First-principles data

Within r2SCAN meta-GGA, the (100) surface of Ho3Pd3Ga8 in Immm is found to have a surface energy of 1.38 J/m².
BaY2Te4 in No. 62 was studied in r2SCAN meta-GGA, where its electronic permittivity by r2SCAN equals 7.40.
Within r2SCAN meta-GGA, niobium mononitride in No. 189 is found to have an energy of formation of -1.34 eV per atom. Experimentally, NbN (ε, hexagonal, P63/mmc) has a formation enthalpy of -234 kJ/mol.
Within r2SCAN meta-GGA, AuCu3-type YSn3 is found to have a bulk modulus of 63 GPa.
1T-zirconium diselenide was studied in r2SCAN+rVV10, where its density equals 5.38 g/cm³, its energy above competing phases equals -127 meV/atom and its cohesive energy equals 5.36 eV/atom. In experiments on it, the density is 5.48 g/cm³ (hexagonal) and the cohesive energy is 5.09 eV per atom (heats of formation).
CuCd2AlS4 in No. 82 (temperature: 600, bands: hse06, carriers: holes, doping: 19) was studied in perturbation theory (r2SCAN), where its electronic permittivity, as AMSET was given it equals 5.9.
Within r2SCAN meta-GGA, Zn3Ti2O7 in No. 36 is found to have an electronic permittivity by r2SCAN of 5.74.
PdTeIBr in No. 2 was studied in rev-vdW-DF2, where its density equals 6.44 g/cm³ and its energy above competing phases equals -9 meV/atom.
Within r2SCANh, MgGeAs2 in I-42d (remark: without LO-TO splitting) is found to have a top optical phonon of 297 cm⁻¹.
Within r2SCAN, with independent particles, NaSrZn2GaSi in No. 69 is found to have a film's extinction coefficient k at 248 nm of 2.12 and a film's refractive index n at 248 nm of 1.34.
Ba4In2O7 in No. 14 was studied in r2SCAN meta-GGA, where its bulk modulus equals 76 GPa.
Zn2BeO3 in No. 44 was studied in r2SCAN+rVV10, where its computed band gap equals 2.29 eV.
Within r2SCAN meta-GGA, SrZnBr4 in No. 88 is found to have an energy of formation of -1.72 eV per atom.
wolframite-type ScTaO4 in P2/c was studied in HSE06 with spin-orbit coupling, where its band gap by HSE06 with spin-orbit coupling equals 5.80 eV and its topological band gap by HSE06 equals 0.00 eV.
Within HSE06+D3, Ba3Sc2O5I2 in No. 139 is found to have a computed band gap of 4.72 eV.
Within r2SCAN meta-GGA, NaMg2F5 in No. 63 is found to have an energy of formation of -3.56 eV per atom.
Within r2SCAN+rVV10, Ag2S3 in No. 43 is found to have an energy of formation of 0.02 eV per atom.
Within the Boltzmann equation for a metal (r2SCAN, scaled by Ziman's formula, with PBEsol's spin-orbit correction), Ca3PtIn3Ge2 in No. 189 is found to have a phonon-limited resistivity at 77 K by Ziman's formula in r2SCAN, with any correction for spin-orbit coupling of 6.54 μΩ cm.
The (21-31) surface of CaGe4O9 in No. 150 was studied in r2SCAN meta-GGA (remark: perhaps lowered by a distortion), where its surface energy equals 1.09 J/m².
Hg2BeTe3 in No. 9 (temperature: 300) was studied in Boltzmann equation in r2SCAN, where its mean lattice thermal conductivity at 300 K by the Boltzmann equation in r2SCAN equals 0.72 W/(m K), its lattice thermal conductivity in its worst direction at 300 K by the Boltzmann equation in r2SCAN equals 0.64 W/(m K), its ratio of the best direction's lattice thermal conductivity to the worst's at 300 K by the Boltzmann equation in r2SCAN equals 1.21, its mean width of the phonons, as a share of their frequency, in r2SCAN at 300 K equals 5.0 % and its share of the lattice thermal conductivity that is tunnelling between modes in r2SCAN at 300 K equals 13.22 %.
Within r2SCAN meta-GGA, TiMo in Cmmm is found to have an energy of formation of -0.06 eV per atom.
Within r2SCAN+rVV10, CoNbO4 in No. 109 (temperature: 300) is found to have a lattice thermal conductivity in its best direction at 300 K by the Boltzmann equation in r2SCAN of 11.94 W/(m K), a mean lattice thermal conductivity with one isotope of each element at 300 K by the Boltzmann equation in r2SCAN of 11.68 W/(m K), a share of the heat-carrying phonons' scattering that is by four-phonon collisions at 300 K by the Boltzmann equation in r2SCAN of 4.6 %, a free path beyond which half of the heat is carried at 300 K by the Boltzmann equation in r2SCAN of 39.0 nm, a lattice thermal conductivity along a at 300 K by the Boltzmann equation in r2SCAN of 11.94 W/(m K) and a lattice thermal conductivity along b at 300 K by the Boltzmann equation in r2SCAN of 11.94 W/(m K).
Within r2SCAN meta-GGA, ZrMoAl in No. 38 is found to have a volume of 17.9 Å³ per atom.
Within r2SCAN+rVV10, HgGa4Sb4Te in No. 160 is found to have a free path beyond which half of the heat is carried at 300 K by the Boltzmann equation in r2SCAN of 23.1 nm, a mean lattice thermal conductivity with one isotope of each element at 300 K by the Boltzmann equation in r2SCAN of 3.10 W/(m K) and a share of the heat-carrying phonons' scattering that is by four-phonon collisions at 300 K by the Boltzmann equation in r2SCAN of 25.4 %.